DFT results

SnGaMn (I4/mmm, tetragonal), alternating spin-up and spin-down (001) planes
functional: DFT-PBEsol
net moment: 0.0 μB/atom

PtCo3Ni (R3m)
functional: HSEsol
remark: doubtful: the cell isn't fully relaxed
net moment: 1.4 μB/atom

Ba2CoOsO6 (P4/mmm), P4/mmm order with 67% unlike pairs
functional: WC
net moment: 0.4 μB/atom

Ag₂EuSi₂ (I4/mmm, tetragonal)
functional: PBEsol+SOC
net moment: 1.3 μB/atom

Ni₃Pt₂Mo₃Mn₂ (P4/mmm, tetragonal), biaxial ε_∥ = -1%, (110) plane
functional: BEEF-vdW
net moment: 0.8 μB/atom

Al₂IrDy (Cmcm, orthorhombic), constrained to the DyNiAl₂ lattice
functional: DFT-PBEsol
net moment: 1.2 μB/atom

ZnMnBa₂O₂SeS (P3m1, trigonal)
functional: hybrid DFT (HSE06)
net moment: 0.6 μB/atom

TiCuO₃ (P1̄, triclinic)
functional: mTASK
net moment: 0.0 μB/atom

CoRu (Pmma, orthorhombic), constrained to the RuIr lattice
functional: LAK
net moment: 1.8 μB/atom

SnVTiTaS₈ (P2/m, monoclinic)
functional: SOGGA11
net moment: 0.1 μB/atom

ReBaF₆ (R3̄m, rhombohedral)
functional: hybrid DFT (HSE06)
net moment: 0.4 μB/atom

Co5Ni (Cmmm)
functional: OFR2
net moment: 1.5 μB/atom

CoFe₃Hf₄ (P4/mmm, tetragonal)
functional: HSE12s
net moment: 0.8 μB/atom

Cu₄AgCo₃ (Cm, monoclinic), shear strain of +2.25% between the [100] and [010] directions
functional: DFT (r2SCAN)
net moment: 0.7 μB/atom

CoCr2SnO6 (R3), on the lattice of MnCr2SnO6
functional: DFT-PBEsol
net moment: 0.3 μB/atom

AgCuNi₁₂Ir₂ (Cmmm, orthorhombic)
functional: DFT (r2SCAN)
remark: doubtful: two programs disagree under PBEsol
net moment: 0.6 μB/atom

PuF₃ (P6₃/mmc, hexagonal), ε_[112̄0] = +2.4%, uniaxial
functional: DFT (LDA)
net moment: 1.2 μB/atom

Ta2WVTe8 (P3m1), -1.6% biaxial strain in the (0001) plane
functional: hybrid DFT (HSE06)
remark: doubtful: the k-mesh, or the interpolation on it, may be too coarse
net moment: 0.2 μB/atom

Ba2RuCdO6 (Fm-3m)
functional: DFT (r2SCAN)
net moment: 0.2 μB/atom

FeCaSrRaO₆ (F4̄3m, cubic)
functional: DFT-PBEsol
net moment: 0.4 μB/atom

PbFe₅ (P3̄m1, trigonal), ferromagnetic
functional: DFT-PBEsol
net moment: 1.9 μB/atom

BaVI4 (P2/m), spins up-up-down
functional: HSE06+D3(BJ)
net moment: 0.2 μB/atom

TiCoIrAl (P4222), on the lattice of TiCoNiAl
functional: PBEsol+SOC
net moment: 0.2 μB/atom

ZnPt₂Co (P4mm, tetragonal)
functional: DFT-PBEsol
net moment: 0.5 μB/atom

FeP (I4/mmm, tetragonal)
functional: DFT (r2SCAN)
net moment: 0.0 μB/atom

Mn2Co21B6 (Fm-3m), +1.5% biaxial strain in the (001) plane, other dimensions held
functional: DFT (r2SCAN)
net moment: 1.3 μB/atom

ReNCl (P4/nmm)
functional: PBEsol+U
net moment: 0.1 μB/atom

MnSeO₄ (Cmcm, orthorhombic), biaxial ε_∥ = -2.25%, (001) plane
functional: hybrid DFT (HSE06)
net moment: 0.8 μB/atom

Ni₂CrMg₅O₈ (P4/mmm, tetragonal)
functional: DFT-PBEsol
net moment: 0.4 μB/atom

Cr2NbVO8 (Pmmm)
functional: DFT-PBEsol
net moment: 0.5 μB/atom

Zn₂GdGe₂ (I4/mmm, tetragonal), constrained to the GdCu₂Ge₂ lattice
functional: BEEF-vdW
net moment: 1.4 μB/atom

Ti2IrRhCo2Al2 (P-4m2)
functional: PBEsol+SOC
net moment: 0.2 μB/atom